formula  space group  system  functional  calculated band gap [eV]
Mg2Y3Al  P-3m1  on the lattice of Mg2Y3In  r2SCAN meta-GGA  0.0